Simulation summary

DFT-r2SCAN predicts that monoclinic CoNi2B3 (C2/m, No. 12) has a lattice parameter along the a axis of 7.241 Å, a length of lattice vector b of 2.902 Å, a unit-cell edge length c of 8.912 Å, a ρ of 7.403 g/cc, an average distance from each atom to its closest neighbor of 1.927 Å and a β (conventional cell) of 90.14 °.